DFT results

## CdCa₂I₆ (space group P3̄1m, #162)
DFT (LDA) results
calculated VBM–CBM gap: 2.35 eV

## Al₂Ag₂Ba (space group I4/mmm, #139)
DFT (PBEsol) results
average DOS within approximately ±0.4 eV of the Fermi level: 0.569 states/eV per atom

## Al₈Ag (space group I4/mmm, #139), (101) slab, film thickness 10.9 Å
hybrid DFT (HSE06) results
remark: doubtful: it includes the strain energy of another functional's geometry
surface energy γ: 1.04 J m⁻²

## RhGeO₄ (space group Cmmm, #65)
DFT (PBEsol) results
Debye characteristic temperature from elastic data: 626.7 K

## Ni₄GdAs₂ (space group P4₂/mnm, #136), (100) slab, film thickness 3.6 Å
hybrid DFT (HSE06) results
magnetic moment per atom: 1.43 μB/atom

## KAuC2 (space group P4/mmm), Cd substituting for Au, 1 in 8
DFT (PBEsol) results
remark: doubtful
substitution energy: 1.29 eV

## CoRh₂Sb (space group I4/mmm, #139), (100) slab, film thickness 7.9 Å
DFT (PBEsol) results
WF: 4.69 eV

## MgLaNO (space group Pca21)
hybrid DFT (HSE06) results
calculated largest E_g near the Fermi energy: 2.535 eV
calculated E_gap (HOMO-LUMO): 2.535 eV

## Cd₄BeTe₅ (space group I4̄, #82)
hybrid DFT (HSE06) results
calculated largest E_g near the Fermi energy: 1.918 eV
calculated E_gap (HOMO-LUMO): 1.918 eV

## ScFe4Ga4Al4 (space group I4/mmm), Tl substituting for Al, 25% Tl
DFT (r2SCAN) results
average DOS within approximately ±0.4 eV of the Fermi level: 0.492 states/eV per atom
spin polarization near the Fermi level: -30.28 %
total spin magnetic moment of the cell: 8.038 μ_B
maximum site-projected spin moment: 2.276 μ_B

## romarchite (tin monoxide)
hybrid DFT (HSE06) results
average DOS within approximately ±0.4 eV of the Fermi level: 0.023 states/eV per atom

## Cu2ZnSiS4 (space group Pmn21), Pt substituting for Zn, 1 in 4
DFT (r2SCAN) results
substitution energy: 2.61 eV